| Compound | Space group | Case | Method | Remark | top zone-centre optical mode [cm⁻¹] |
|---|---|---|---|---|---|
| MgCdPb2As4 | I-4 | on the lattice of MgCdPb2P4 | SevenNet-l3i5 (machine-learned potential) | without LO-TO splitting | 266 |
| InAl6P6As | R3m | - | r²SCAN | without LO-TO splitting | 483 |